Computed values

According to PBE+D3(BJ), β-H₂CdO₂ (remark: doubtful) has a minimum first-shell coordination distance d_min of O of 0.969 Å and a longest O–neighbour distance in the first coordination sphere of 0.969 Å.
According to PBE+D3(BJ), brucite MgH2O2 (P-3m1) (+1% uniaxial strain along [11-20], other dimensions held) (remark: doubtful) has a minimum first-shell coordination distance d_min of O of 0.965 Å and a longest O–neighbour distance in the first coordination sphere of 0.965 Å.